Computed values

ordered Cu₂Te₀.₅Se₂.₅ [Pmmn], Sb at the Se position (next to 4 Cu), 1 out of 20; HSE06; D(E) averaged from about 0.4 eV below to about 0.4 eV above E_F: 0.449 states/eV per atom
A15 V₃Pd, Mo at the vanadium position, doped with 16.7% molybdenum; PBEsol; D(E) averaged from about 0.4 eV below to about 0.4 eV above E_F: 1.284 states/eV per atom